DFT results

3R-MoS2 in R3m, neutral S vacancy (site 2 of 2), under +1.5% of biaxial strain in the (0001) plane, 36-atom cell; GLLB-SC (remark: doubtful); computed widest gap in the density of states around E_F 0.423 eV
Na4SiGeS4O2 in Cm; SevenNet-l3i5 (machine-learned potential); Voigt–Reuss–Hill shear modulus 13.62 GPa; Hill Young's modulus E_H 35.31 GPa; highest zone-center phonon frequency of the computed cell 752.9 cm-1; ΔH_mix relative to Na₄SiGeO₆ (Cm) and Na₄SiGeS₆ (Cm) -30.38 meV atom⁻¹; Poisson's ratio (Hill) 0.297; longitudinal wave velocity of the polycrystalline aggregate 4.528 km/s